Crystal; Space group; Case; Functional; Remark; Result
cubic Al2Sc; Fd-3m; unsupported (111) film with a thickness of 2.84 nm, made, 25 atomic planes, Al termination top and bottom, bulk-truncated d_12(Al–Sc) = 1.64 Å, 300 K, I ∥ [10-1]; r2SCAN; not checked against measurements; "Sharvin conductance per unit width 15.6 G₀/nm; Sharvin conductance per unit cross section G_Sh/A 0.427 ×10¹⁵ S/m²; ballistic conductance per unit area relative to bulk 0.784; CRTA conductivity divided by the bulk value at identical τ 0.632"
HCl* on RuAl(100) (Al-terminated) with 5.6 Cl per nm² pre-adsorbed; -; in-plane cell area 1.07 nm²; RPBE//rev-vdW-DF2; "the same calculation in rev-vdW-DF2 missed its lab check on clean surfaces; an adsorbed state may be short-lived; the search may have missed a lower arrangement of the layer"; ΔE_ads (negative for stable adsorption) -0.26 eV
uncovered (110) face of molybdenum; -; band of the Co-C stretch of CH bonded to two C and Co (one mode per cell) at the reacting site after the step CoCp(CO)2 → Co(C5H5)(CO)* + CO*, in-plane cell area of 1.1 nm²; r2SCAN+rVV10; the product may have lower forms; "mean length of the bonds involved in the stretch 2.081 Å; Cartesian spring constant between the bonded atoms along the internuclear axis 4.7 eV/Å²; contrib. of named motion to band 64 %"
amorphous 10:1:1 indium-gallium-zinc oxide; -; Zn atom (bonded to 5 O at 1.90 to 2.23 Å), defect-free, melt-quenched sample 5; r2SCAN; "such values missed their lab check; a learned potential made the glass"; "electric quadrupole interaction constant C_Q(⁶⁷Zn) -18.7 MHz; electric field gradient asymmetry parameter 0.85"
hydroxylated anatase TiO2(001), with 4.7 terminal OH per nm²; -; "band of the torsion of OH bonded to Ti (mixed with the bend of OH bonded to Ti; the higher in wavenumber of 2 such; one mode per cell), in-plane cell area of 1.3 nm²"; r2SCAN+rVV10; "such values missed their lab check in r2SCAN+rVV10; the real surface's full reconstruction is left out"; "wave number (harmonic) 1015 cm^-1; harmonic band position after H → D exchange 745 cm^-1"
InP; F-43m; interstitial Cu at the perfect screw dislocation, Burgers vector 1/2⟨110⟩, line along ⟨110⟩, core structure: glide set, reconstructed with a double period, one defect per 16.7 Å of line; r2SCAN; -; "nearest-neighbor distance of Cu at the dislocation core, charge state +1 2.18 Å; Löwdin Q(Cu), core site, charge state +1 0.69 e; separation between the most favourable binding site and the centre of the dislocation core in charge state +1 0.4 Å; excess Voronoi volume of its most stable site in the clean dislocation core, for charge state +1 1.5 %"
tetragonal ZrSiO4; I41/amd; manganese-on-silicon substitution, optimal growth conditions for doping, Mn at -4 eV and Si at -7.11 eV on a chemical-potential scale where the pure elements are 0; r2SCAN with HSE06 band edges; "a lower state may be missing; not checked against measurements"; E_form at the VBM (q = +3) -1.67 eV
silicon (111) terminated by hydrogen on each top silicon atom, then given 10.4 more hydrogen atoms per nm²; -; recoil ejection of H from the surface, PKA: outermost H with 1 H–Si bond to the surface, direction: outward normal, cell: 1.15 nm², temperature: 0 K; PBEsol on r2SCAN geometries; the same calculation in r2SCAN missed its lab check on differences between elements' cohesive energies; single-point removal energy of neutral H with no geometry optimization 3.68 eV
one adsorbed copper atom at a step with a triangular microfacet (B type) on the (0001) surface of rhenium; -; -; PBEsol; the same calculation in r2SCAN+rVV10 missed its lab check on barriers; "diffusion barrier for hops on the terrace above the step 0.173 eV; activation energy for adatom hopping along the foot of the step 0.448 eV; step-down diffusion barrier via the hopping mechanism, relative to the upper-edge site 0.353 eV; ES barrier for descent by hopping, E_saddle(step) − E_saddle(terrace) 0.262 eV"
α-AlF3(01-12) with one added AlF3 unit; -; ligand transfer F* + Si(CH3)3(NMe2) → NMe2* + SiF(CH3)3, which hands NMe2 to the added Al atom (originally bonded to 5 F), 1.92 nm² cell; HSE06-D3(BJ)//r2SCAN+rVV10; "r2SCAN+rVV10 missed its lab check on barriers; the product has a lower form"; overall energy barrier, desorption included (largest energy rise from any state to any later state) 2.29 eV
cubic CoSi2; Fm-3m; free-standing wire, 1.94 nm across and running along [110],, 89 atoms per unit cell, composition Co30Si59, T = 300 K, transport along the wire axis, projected onto atomic spheres; r2SCAN; "its moments are unsure; another spin state competes"; proportion of the total ballistic conductance G_bal on atoms with reduced coordination 58.0 %
wurtzite GaN; P63mc; cadmium-on-gallium substitution, charge 0, spin 1/2, about Cs symmetry, nucleus: Ga with 4 N at 1.92 to 1.96 Å, 5.17 Å from the atom with the most spin, mean of 2 alike; PBEsol on HSE06 geometries; -; "⁶⁹Ga quadrupolar coupling constant C_Q -7.35 MHz; ∫(ρ↑ − ρ↓) dV over the atom's Voronoi cell 0.003 electrons"
uncovered (111) face of iridium; -; "C atom (in C5O5W; bonded to O and W, and to Ir of the surface; one of 2 alike) of the adsorbed product of the step W(CO)6 → W(CO)5* + CO*, adsorbed at a surface density of 0.98 × 10¹⁴ per cm²"; r2SCAN on r2SCAN+rVV10 geometries; the product may have lower forms; "net Bader charge of the carbon atom in the ground state 0.76 e; Q_Bader of C (final state, incl. core-hole charge) 0.09 e; number of electrons gained by the adsorbate on core-hole formation from Bader analysis, which overestimates the charge transfer 1.02"
β-Si3N4(0001) with 6.0 OH and 6.0 NH per nm², after adsorbing 4.0 HCl per nm²; -; removal of one surface atom as NH3(g), 1.50 nm² cell; HSE06//r2SCAN+rVV10; "not checked against measurements; a rebuilt layer, which a real surface needn't reach; an upper bound; the starting surface has a lower form"; ΔE_rem (minimum over sites found, any ligands supplied by the surface) 1.55 eV
bulk PdCl2; Pnnm; etch reaction PdCl2(s) + 2 CH3CN(g) → PdCl2(CH3CN)2(g); RPBE//r2SCAN+rVV10; only r2SCAN+rVV10 has a lab check's verdict; overall energy of reaction per atom etched -0.57 eV
wurtzite GaN co-doped with Ca (25% of cation sites) and Nb (12.5% of cation sites); -; stress-free, Ga30Ca12Nb6N48 SQS supercell, one configuration; r2SCAN+rVV10; not checked against measurements; c-axis longitudinal acoustic velocity with piezoelectric stiffening 5.59 km s⁻¹
Si-O bond breaking by HF2⁻(aq) in SiO2 modeled as a SiF3-OSi(OH)3 cluster; -; no further explicit waters, etchant at 1 mol/L, associative path; LC-ωPBE-D3(BJ)/SMD//B3LYP-D4; "this method missed its lab check; with so few waters the separated reactants lie too high, so the etchant seems too reactive"; relative free energy of the product complex (PC) at 25 °C, with the sum of the isolated reactants set to zero -40.9 kJ mol⁻¹
gas-phase ligand-exchange reaction HfH2Cl2 + BH3 → HfH3Cl + BH2Cl; -; -; r2SCAN-D4//ωB97X-D3(BJ); not checked against measurements; enthalpy change from reactants to products at 298 K 121.8 kJ mol⁻¹
a-Ga-Zn-O (cation ratio Ga:Zn = 5:1); -; "Ga atom (bonded to 4 O; 3.74 Å from the defect) at an O vacancy holding two H (charge 0; as two H on metals; the missing O was bonded to 3 Ga; nearest metals Ga at 1.9 Å, Ga at 2.1 Å, Ga at 2.6 Å, Ga at 3.0 Å and Ga at 3.4 Å)"; r2SCAN; "not checked against measurements; a learned potential made the glass; with the core hole its sign may differ"; "initial-state chemical shift of the Ga 1s binding energy from its mean in the defect-free film 0.40 eV; defect-induced initial-state shift in the Ga 1s binding energy of the same atom 0.07 eV"
reaction PH* → H* + P* on Al/Cu-terminated η2-CuAl(001) (axes b < c < a); -; -; harmonic transition-state theory on optB88-vdW//rev-vdW-DF2; the same calculation in rev-vdW-DF2 missed its lab check on barriers; "log10 k_f(200 °C) in s⁻¹ 8.2; log10 k_f(300 °C) in s⁻¹ 9.0; log10 k_f(400 °C) in s⁻¹ 9.6; log10 of the backward rate constant in site⁻¹ s⁻¹ at 300 °C and unit coverages 4.2"
amorphous 1:4:1 indium-gallium-zinc oxide; -; mean spectrum of 8 random O atoms, no defects, quench #5, broadening = 1 eV, energy calibrated to expt. ZnO peak; r2SCAN with half a core hole; "not checked against measurements; a learned potential made the glass"; maximum cross section σ_max of the sole O K-edge absorption peak 1.11 Mb
La,Mo-codoped polar orthorhombic ZrO2 (Pca2₁) with 6.25% La and 3.12% Mo on the cation sites; -; stress-free, Zr29La2MoO64 SQS supercell, one configuration; HSE06 on r2SCAN+rVV10 geometries; not checked against measurements; calculated energy band gap (counting any defect levels) 3.25 eV
elementary step Al(CH3)2Cl* → Al(CH3)2* + Cl* over Al/Ir-terminated IrAl(110) with 3.9 Al adatoms per nm²; -; in-plane cell area 1.02 nm²; RPBE//rev-vdW-DF2; -; TS energy vs. gas-phase reactant -1.01 eV
SiH2I2* → SiH2I* + I* on Mo3Si(110), Si-terminated, 3.7 N(CH3)2 nm⁻² precoverage; -; in-plane cell area 1.35 nm²; rev-vdW-DF2; "the layer rearranges into a higher form than its reference, and a lower one may exist; the search may have missed a lower arrangement of the layer"; "transition-state Si–I bond length for the bond being broken 3.11 Å; imaginary frequency of the transition state (magnitude, rigid slab) 32 cm^-1; net charge on the adsorbate at the saddle point (Bader partitioning) -0.72 e; ZPE difference between transition state and initial state -0.01 eV"